Mg2NbZr3C2 (P-6m2) by HSE03 (remark: doubtful: it includes the strain energy of another functional's geometry) => ΔE relative to the P3m1 ordered structure (17% unlike pairs) -6.956 meV/atom